DFT results

formula; system; theory; remark; isotropic ¹⁴N hyperfine coupling a [MHz]; axial ¹⁴N hyperfine coupling b (A∥ = a + 2b) [MHz]; quadrupole coupling eQVzz/h of ¹⁴N [MHz]; field-gradient asymmetry η; net spin on the atom (in its Voronoi cell) [electrons]; net s spin on the atom (in its PAW sphere) [electrons]
AlN; lithium–germanium defect pair (Li_Al–Ge_Al), charge +1, spin 1, about C1 symmetry, nucleus: N with 3 Al at 1.89 to 1.90 Å and 1 Li at 2.30 Å, 3.45 Å from the atom with the most spin; HSE06; the ground state is unsure; 10.3; 17.1; 5.43; 0.04; 0.735; 0.017